When a Pca2_1 Hf₀.₅Zr₀.₅O₂ (100) slab in vacuum (8 cation layers) (P ∥ c, alternating Hf/Zr planes, unpassivated) is calculated with r2SCAN+rVV10 (remark: not checked against measurements), the average Bader charge on the cations of cation plane 7, counting from the surface with positive polarization charge is 2.66 e and the average Bader charge on the cations of cation plane 8, counting from the surface with positive polarization charge is 2.59 e.
When a Pca2_1 ZrO₂ (001) slab in vacuum (8 cation layers) (c as the polar axis, each termination takes up 2 H₂O per cell of area 27 Å², terminations named for their as-cleaved polarity) is calculated with r2SCAN+rVV10 (remark: not checked against measurements; the film left that phase as it relaxed, and what it became depends on the search), the average Bader charge on the cations of cation plane 7, counting from the surface with positive polarization charge is 2.67 e and the average Bader charge on the cations of cation plane 8, counting from the surface with positive polarization charge is 2.69 e.
We ran r2SCAN+rVV10 on a Pca2_1 HfO₂ (011) slab in vacuum (8 cation layers) (unpassivated film, in-plane lattice biaxially strained by +1.5%, c is the polar axis) (remark: not checked against measurements; it may have no barrier to the lower form; only metastable) and found that its average Bader charge on the cations of cation plane 7, counting from the surface with positive polarization charge is 2.64 e and its average Bader charge on the cations of cation plane 8, counting from the surface with positive polarization charge is 2.60 e.